Computed values

We ran DFT (r2SCAN) on Ba2YPd4Sn3 (P-4m2) and found that its average net Bader charge per Ba atom is 1.24 e, its average net Bader charge per Y atom is 1.58 e, its average net Bader charge per Pd atom is -0.97 e and its average net Bader charge per Sn atom is -0.06 e.

When Ca2CuO2Br (R-3m) is calculated with DFT (r2SCAN), the average net Bader charge per Ca atom is 1.56 e, the average net Bader charge per Cu atom is 0.45 e, the average net Bader charge per O atom is -1.38 e and the average net Bader charge per Br atom is -0.81 e.

We ran DFT (r2SCAN) on SrHAsO4·H2O (Pbca) and found that its average net Bader charge per Sr atom is 1.71 e, its average net Bader charge per H atom is 0.63 e, its average net Bader charge per As atom is 2.80 e and its average net Bader charge per O atom is -1.28 e.

We ran DFT (r2SCAN) on La2AgZn (Fm-3m) and found that its average net Bader charge per La atom is 1.24 e, its average net Bader charge per Ag atom is -1.32 e and its average net Bader charge per Zn atom is -1.16 e.

We ran DFT (r2SCAN) on Sr2V2O7 (Cmc21) and found that its average net Bader charge per Sr atom is 1.66 e, its average net Bader charge per V atom is 2.31 e and its average net Bader charge per O atom is -1.14 e.

When Mg30ZnAlO32 (P4/mmm) is calculated with DFT (r2SCAN), the average net Bader charge per Mg atom is 1.74 e, the average net Bader charge per Zn atom is 0.93 e, the average net Bader charge per Al atom is 2.56 e and the average net Bader charge per O atom is -1.74 e.

When Sc2Zr4In3 (C2/m) is calculated with DFT (r2SCAN), the average net Bader charge per Sc atom is 1.28 e, the average net Bader charge per Zr atom is 0.40 e and the average net Bader charge per In atom is -1.38 e.

When Na2Pb(OH)6 (R-3) is calculated with r²SCAN+rVV10, the average net Bader charge per Na atom is 0.88 e, the average net Bader charge per Pb atom is 2.16 e, the average net Bader charge per O atom is -1.23 e and the average net Bader charge per H atom is 0.57 e.

When AgCrTiS4 (P1) is calculated with DFT (r2SCAN), the average net Bader charge per Ag atom is 0.51 e, the average net Bader charge per Cr atom is 1.40 e, the average net Bader charge per Ti atom is 1.87 e and the average net Bader charge per S atom is -0.94 e.

When NaLiRuF6 (C2/c) is calculated with DFT (r2SCAN), the average net Bader charge per Na atom is 0.92 e, the average net Bader charge per Li atom is 0.92 e, the average net Bader charge per Ru atom is 2.21 e and the average net Bader charge per F atom is -0.67 e.

When YAg3In2 (C2/m) is calculated with DFT (r2SCAN), the average net Bader charge per Y atom is 1.67 e, the average net Bader charge per Ag atom is -0.49 e and the average net Bader charge per In atom is -0.10 e.

We ran DFT (r2SCAN) on Sm9Ga4 (I4/m) and found that its average net Bader charge per Sm atom is 0.88 e and its average net Bader charge per Ga atom is -1.92 e.

When MgNi4Al3 (P4/mmm) is calculated with DFT (r2SCAN), the average net Bader charge per Mg atom is 1.56 e, the average net Bader charge per Ni atom is -1.81 e and the average net Bader charge per Al atom is 1.89 e.

We ran DFT (r2SCAN) on Y5GeS4 (I4/m) and found that its average net Bader charge per Y atom is 1.75 e, its average net Bader charge per Ge atom is -2.17 e and its average net Bader charge per S atom is -1.65 e.

We ran r²SCAN+rVV10 on C9H7NS (P212121) and found that its average net Bader charge per C atom is 0.05 e, its average net Bader charge per H atom is 0.08 e, its average net Bader charge per N atom is -1.29 e and its average net Bader charge per S atom is 0.28 e.

When EuCrO4(OH) (P21/c) is calculated with DFT (r2SCAN), the average net Bader charge per Eu atom is 2.22 e, the average net Bader charge per Cr atom is 2.22 e, the average net Bader charge per O atom is -1.01 e and the average net Bader charge per H atom is 0.60 e.